Calculated properties

a-HfO₂ with an OH site density of 6.7 sites/nm², reaction HfCl4 → HfCl3* + Cl* at a full inhibitor layer of CF3C2H4SH (bound by CF3C2H4SH + OH* → C3H4SF3* + H2O; 3.3 per nm²), 1.19 nm² cell, gas at 10 Pa by transition-state theory on optB88-vdW//r2SCAN+rVV10 (remark: not checked against measurements; from a constrained structure, not a true saddle; one patch of a glass that a learned potential made; the product can fall back, so it assumes a further step that takes 1 s; the top may be a constrained point on the way into the layer; with estimated vibrations) → log10 of the site-normalised net rate (s⁻¹) at 150 °C, parallel reactions not considered -8.1, log10 of the site-normalised net rate (s⁻¹) at 250 °C, parallel reactions not considered -8.8, log10 of the site-normalised net rate (s⁻¹) at 350 °C, parallel reactions not considered -9.5